1. ZrTi2N3 (P4/nmm): GGA-PBEsol frequency of the lowest Γ-point optical mode (negative values denote imaginary frequencies) 117.6 1/cm
2. BaPt4Cd (#216), -2% biaxial strain parallel to (001): PET-MAD-S 1.6 (machine-learned potential) frequency of the lowest Γ-point optical mode (negative values denote imaginary frequencies) 59.08 1/cm
3. β-TeO3, +1.5% strain applied along the [0001] axis: GGA-PBEsol frequency of the lowest Γ-point optical mode (negative values denote imaginary frequencies) 193.8 1/cm, orientation-averaged phonon thermal conductivity at 300 K 48.02 W/(m K), κL perpendicular to c at 300 K 40.72 W/(m K), c-axis lattice thermal conductivity at 300 K 62.61 W/(m K), mean κ_lat of the monoisotopic crystal at T = 300 K 49.68 W/(m K)
4. TiMo2Se6 (#156), -1.5% biaxial strain parallel to (0001): rVV10 frequency of the lowest Γ-point optical mode (negative values denote imaginary frequencies) 19.68 1/cm
5. SrAl2Te4 (#125), -2% biaxial strain parallel to (110): r2SCAN meta-GGA frequency of the lowest Γ-point optical mode (negative values denote imaginary frequencies) 41.75 1/cm, direction-averaged optical dielectric constant 6.532, direction-averaged n(0) 2.556
6. CsAu2RhCl6 (R-3): MACE-MPA-0 (machine-learned potential) frequency of the lowest Γ-point optical mode (negative values denote imaginary frequencies) 25.57 1/cm
7. MgAu2F8 (#12), -4.5% biaxial strain parallel to (001): HSE06+D3(BJ) frequency of the lowest Γ-point optical mode (negative values denote imaginary frequencies) -41.20 1/cm
8. FrPtF6 (R-3m): PET-MAD-S 1.6 (machine-learned potential) (remark: doubtful: it relaxed to a cell whose proportions differ from the given one's by over 8%) frequency of the lowest Γ-point optical mode (negative values denote imaginary frequencies) 63.18 1/cm
9. open-framework Si (Si24), +1.6% strain applied along the [010] axis: SevenNet-l3i5 (machine-learned potential) frequency of the lowest Γ-point optical mode (negative values denote imaginary frequencies) 58.79 1/cm
10. ordered Sc0.5In0.25Al0.25N (#166), +0.75% biaxial strain parallel to (0001): r2SCAN meta-GGA frequency of the lowest Γ-point optical mode (negative values denote imaginary frequencies) 119.5 1/cm, orientation-averaged phonon thermal conductivity at 300 K 7.652 W/(m K), κL perpendicular to c at 300 K 8.711 W/(m K), c-axis lattice thermal conductivity at 300 K 5.534 W/(m K), mean κ_lat of the monoisotopic crystal at T = 300 K 7.657 W/(m K)
11. TiPd7 (#225), +3% biaxial strain parallel to (001): EAM (force field) frequency of the lowest Γ-point optical mode (negative values denote imaginary frequencies) 52.13 1/cm
12. ZnO (#186), +1% biaxial strain parallel to (11-20): GGA-PBEsol frequency of the lowest Γ-point optical mode (negative values denote imaginary frequencies) 29.80 1/cm
13. Ru3As2 (P-3m1): SevenNet-0 (machine-learned potential) frequency of the lowest Γ-point optical mode (negative values denote imaginary frequencies) 60.79 1/cm
14. Cd2HgZnS4 (Cm): Stillinger-Weber (force field) frequency of the lowest Γ-point optical mode (negative values denote imaginary frequencies) 69.62 1/cm
15. Zr2Si (#140), +1.6% biaxial strain parallel to (001): AM05 frequency of the lowest Γ-point optical mode (negative values denote imaginary frequencies) 146.2 1/cm
16. RhNiAg4 (Pmmm): HSE06 hybrid DFT (remark: doubtful) frequency of the lowest Γ-point optical mode (negative values denote imaginary frequencies) 47.09 1/cm